low-density a-InGaZnO4 model with ρ = 4.75 g·cm⁻³, O atom (bonded to 2 In and 1 Zn at 1.99 to 2.08 Å), melt-quench model no. 7, without defects; DFT-r2SCAN (remark: such values missed their lab check; a learned potential made the glass); ¹⁷O quadrupolar coupling constant C_Q: 4.83 MHz; η_Q: 0.56